| crystal | symmetry | case | functional | remark | result |
|---|---|---|---|---|---|
| orthorhombic Sb2Se3 | Pnma | Co on Sb's site, site 4c at 0.36 0.25 0.96, in the growth that favours it most | r²SCAN+rVV10 with HSE06 band edges | - | formation energy with Fermi level at valence band top (charge +2) 1.12 eV; formation energy with Fermi level at valence band top (charge +1) 1.09 eV; formation energy with Fermi level at valence band top (charge 0) 1.21 eV; formation energy with Fermi level at valence band top (charge -1) 1.67 eV; formation energy with Fermi level at valence band top (charge -2) 3.02 eV; formation energy with Fermi level at valence band top (charge -3) 4.42 eV |
| LiMg2RuH7 | P63/mmc | Mg on Ru's site, in equilibrium with the phases into which the crystal would decompose | r²SCAN with HSE06 band edges | - | formation energy with Fermi level at valence band top (charge +2) -2.58 eV; formation energy with Fermi level at valence band top (charge +1) 0.65 eV; formation energy with Fermi level at valence band top (charge 0) 2.92 eV |
| Cu₂InAlSe₄ | I4̄ | In vacancy, at the allowed chemical potentials that minimize its formation energy | r²SCAN with HSE06 band edges | further charges may be stable | formation energy with Fermi level at valence band top (charge 0) 2.50 eV; formation energy with Fermi level at valence band top (charge -3) 4.33 eV |
| GaAl₇O₁₂ | R3̄ | Al vacancy, at (0.0, 0.5, 0.15), Wyckoff 18f, defect E_form minimized over allowed chemical potentials | r²SCAN with HSE06 band edges | - | formation energy with Fermi level at valence band top (charge +1) 5.16 eV; formation energy with Fermi level at valence band top (charge -2) 9.48 eV; formation energy with Fermi level at valence band top (charge -3) 12.82 eV |
| wurtzite-derived cadmium germanium nitride | - | substitutional Pr on the Cd site, atomic chemical potentials pinned by the products of host decomposition | r²SCAN with HSE06 band edges | - | formation energy with Fermi level at valence band top (charge +1) -1.37 eV; formation energy with Fermi level at valence band top (charge 0) 0.88 eV |
| lithium antimony hexafluoride | R3̄ | Li vacancy, at the allowed chemical potentials that minimize its formation energy | r²SCAN with HSE06 band edges | further charges may be stable | formation energy with Fermi level at valence band top (charge +1) 1.70 eV; formation energy with Fermi level at valence band top (charge 0) 1.13 eV; formation energy with Fermi level at valence band top (charge -1) 4.00 eV |
| SrSnO3 | Imma | N on O's site, site 8g at 0.25 0.04 0.25, in the growth that favours it most | r²SCAN with HSE06 band edges | The perfect crystal gains by a distortion that a defect or a carrier set off in another calculation, so it is probably unstable at 0 K, and these numbers are for the undistorted form | formation energy with Fermi level at valence band top (charge +1) 1.60 eV; formation energy with Fermi level at valence band top (charge 0) 2.98 eV; formation energy with Fermi level at valence band top (charge -1) 5.31 eV |
| La₄N₂Se₃ | C2/c | N self-interstitial, at the allowed chemical potentials that minimize its formation energy | r²SCAN+rVV10 with HSE06 band edges | further charges may be stable | formation energy with Fermi level at valence band top (charge -3) 8.03 eV |
| Ti2Pd2AlSb | I-42d | Al vacancy, in the growth that favours it most | r²SCAN with HSE06 band edges | - | formation energy with Fermi level at valence band top (charge -3) 5.37 eV |
| NaBH4 | P42/nmc | interstitial Cu, in the growth that favours it most | r²SCAN with HSE06 band edges | further charges may be stable | formation energy with Fermi level at valence band top (charge +3) -3.77 eV; formation energy with Fermi level at valence band top (charge +2) -3.04 eV; formation energy with Fermi level at valence band top (charge +1) -2.11 eV; formation energy with Fermi level at valence band top (charge 0) 4.08 eV; formation energy with Fermi level at valence band top (charge -1) 10.00 eV |
| 15R-carborundum | - | substitutional P on the C site, 3a position (0, 0, 0.32), optimal growth conditions for forming this defect | r²SCAN with HSE06 band edges | - | formation energy with Fermi level at valence band top (charge +1) -0.07 eV; formation energy with Fermi level at valence band top (charge 0) 2.74 eV |
| Mg2Cd3TeS4 | I-4m2 | N on Te's site, in the growth that favours it most | r²SCAN+rVV10 with HSE06 band edges | further charges may be stable | formation energy with Fermi level at valence band top (charge 0) 2.92 eV; formation energy with Fermi level at valence band top (charge -1) 3.22 eV |
| Sr₂RhSbO₆ | P2₁/c | antisite Sr on the Rh sublattice, at the allowed chemical potentials that minimize its formation energy | r²SCAN with HSE06 band edges | further charges may be stable | formation energy with Fermi level at valence band top (charge 0) 2.16 eV; formation energy with Fermi level at valence band top (charge -1) 2.52 eV |
| marcasite-type FeP2 | Pnnm | Si on P's site, in the growth that favours it most | r²SCAN with HSE06 band edges | - | formation energy with Fermi level at valence band top (charge +1) 0.69 eV; formation energy with Fermi level at valence band top (charge 0) 1.10 eV; formation energy with Fermi level at valence band top (charge -1) 1.79 eV |
| Dy₂ZnS₄ | Pnma | substitutional Sm on the Dy site, 4c site (0.23, 0.25, 0.49), most favorable growth conditions for this defect | r²SCAN with HSE06 band edges | - | formation energy with Fermi level at valence band top (charge +2) 0.46 eV; formation energy with Fermi level at valence band top (charge 0) 0.13 eV |
| CuAlBr4 | P-42c | Br vacancy, in equilibrium with the phases into which the crystal would decompose | r²SCAN+rVV10 with HSE06 band edges | further charges may be stable | formation energy with Fermi level at valence band top (charge +1) 0.63 eV; formation energy with Fermi level at valence band top (charge 0) 2.54 eV; formation energy with Fermi level at valence band top (charge -1) 4.36 eV |
| Cu₂GaAlSe₂S₂ | C2 | substitutional F on the Se site, at the allowed chemical potentials that minimize its formation energy | r²SCAN with HSE06 band edges | further charges may be stable | formation energy with Fermi level at valence band top (charge +1) 1.05 eV; formation energy with Fermi level at valence band top (charge 0) 2.24 eV; formation energy with Fermi level at valence band top (charge -1) 3.23 eV |
| Cd2GeSiP4 | I-4 | Cd vacancy, site 2c at 0 0.5 0.25, in the growth that favours it most | r²SCAN with HSE06 band edges | further charges may be stable | formation energy with Fermi level at valence band top (charge -2) 3.51 eV |
| Cu₂CdGeTe₃S | Cm | S vacancy, at the allowed chemical potentials that minimize its formation energy | r²SCAN+rVV10 with HSE06 band edges | further charges may be stable | formation energy with Fermi level at valence band top (charge 0) 1.56 eV |
| RbH₂I₃O₉ | P1 | Rb vacancy, lattice site 1a (0 0 0), host decomposition products as atomic reservoirs | r²SCAN with HSE06 band edges | further charges may be stable | formation energy with Fermi level at valence band top (charge 0) 1.43 eV; formation energy with Fermi level at valence band top (charge -1) 2.48 eV |
| BiSb3Te6 | R-3m | Te on Bi's site, in the growth that favours it most | r²SCAN+rVV10 with HSE06 band edges | - | formation energy with Fermi level at valence band top (charge +1) 0.37 eV; formation energy with Fermi level at valence band top (charge 0) 0.78 eV |
| BaGe2 | Pnma | interstitial H, in the growth that favours it most | r²SCAN with HSE06 band edges | - | formation energy with Fermi level at valence band top (charge +1) 0.89 eV; formation energy with Fermi level at valence band top (charge 0) 1.69 eV; formation energy with Fermi level at valence band top (charge -1) 2.01 eV |
| AsP₅ | Cm | substitutional O on the P site, 2a position (0.26, 0, 0.14), optimal growth conditions for forming this defect | r²SCAN+rVV10 with HSE06 band edges | - | formation energy with Fermi level at valence band top (charge -1) 2.55 eV |
| Na₃Cd₂AsO₆ | C2/m | substitutional vanadium on the Cd site, at the allowed chemical potentials that minimize its formation energy | r²SCAN with HSE06 band edges | - | formation energy with Fermi level at valence band top (charge +3) -2.73 eV; formation energy with Fermi level at valence band top (charge +2) -2.26 eV; formation energy with Fermi level at valence band top (charge +1) -0.94 eV; formation energy with Fermi level at valence band top (charge 0) 1.56 eV; formation energy with Fermi level at valence band top (charge -1) 4.73 eV |
| RbDyO₂ | R3̄m | substitutional Zr on the Dy site, at the allowed chemical potentials that minimize its formation energy | r²SCAN with HSE06 band edges | further charges may be stable | formation energy with Fermi level at valence band top (charge +1) -3.33 eV; formation energy with Fermi level at valence band top (charge 0) 1.21 eV |
| Mg2B2O5 | P-1 | Si on B's site, site 2i at 0.2 0.68 0.36, in the growth that favours it most | r²SCAN with HSE06 band edges | - | formation energy with Fermi level at valence band top (charge +1) -2.34 eV; formation energy with Fermi level at valence band top (charge 0) 2.60 eV; formation energy with Fermi level at valence band top (charge -1) 6.61 eV |
| CrVO4-type indium orthovanadate | - | O vacancy, at (0, 0.25, 0.05), Wyckoff 8f, defect E_form minimized over allowed chemical potentials | r²SCAN with HSE06 band edges | further charges may be stable | formation energy with Fermi level at valence band top (charge +1) -0.61 eV; formation energy with Fermi level at valence band top (charge 0) 2.31 eV; formation energy with Fermi level at valence band top (charge -1) 6.07 eV |
| 3R-MoSeS | R3m | F on S's site, in the growth that favours it most | r²SCAN+rVV10 with HSE06 band edges | - | formation energy with Fermi level at valence band top (charge +1) 0.72 eV; formation energy with Fermi level at valence band top (charge 0) 1.50 eV; formation energy with Fermi level at valence band top (charge -1) 2.78 eV |
| Ag₂GaBSe₄ | I4̄ | substitutional Si on the B site, at the allowed chemical potentials that minimize its formation energy | r²SCAN with HSE06 band edges | further charges may be stable | formation energy with Fermi level at valence band top (charge +1) 0.05 eV; formation energy with Fermi level at valence band top (charge -1) 3.75 eV |
| Ba₂MgBiSb | Cmc2₁ | H interstitial defect, at the allowed chemical potentials that minimize its formation energy | r²SCAN+rVV10 with HSE06 band edges | - | formation energy with Fermi level at valence band top (charge +1) 0.89 eV; formation energy with Fermi level at valence band top (charge -1) 1.74 eV |
| ScI3 | R-3 | I vacancy, in the growth that favours it most | r²SCAN+rVV10 with HSE06 band edges | - | formation energy with Fermi level at valence band top (charge +1) -1.21 eV; formation energy with Fermi level at valence band top (charge 0) 1.09 eV; formation energy with Fermi level at valence band top (charge -1) 3.73 eV |
| Bi2MgSe4 | R-3m | Tm on Bi's site, in the growth that favours it most | r²SCAN+rVV10 with HSE06 band edges | - | formation energy with Fermi level at valence band top (charge +2) 1.23 eV; formation energy with Fermi level at valence band top (charge 0) 0.24 eV |